Q: What does PBE give for a nanosheet of ZrVS4?
A: The work function is 5.8 eV.

Q: What does r2SCAN give for a nanosheet of NiPS3 (remark: doubtful)?
A: The work function is 5.2 eV.